First-principles data

Within r²SCAN, TaNi₂Zn (Fm-3m) is found to have a C_abs/V of a small sphere in water (400–700 nm) of 11 μm²/μm³ and a C_abs/V of a small sphere in water (700–1350 nm) of 7.8 μm²/μm³.
Within r²SCAN, SrLaAu₂Ge₂ (Imm2) is found to have a C_abs/V of a small sphere in water (400–700 nm) of 21 μm²/μm³ and a C_abs/V of a small sphere in water (700–1350 nm) of 5.6 μm²/μm³.
Within r²SCAN, YZr (Cmcm) is found to have a C_abs/V of a small sphere in water (400–700 nm) of 14 μm²/μm³ and a C_abs/V of a small sphere in water (700–1350 nm) of 4.0 μm²/μm³.
Within r²SCAN, Sc₂Zr₃Si₄ (P2₁/c) is found to have a C_abs/V of a small sphere in water (400–700 nm) of 14 μm²/μm³ and a C_abs/V of a small sphere in water (700–1350 nm) of 6.7 μm²/μm³.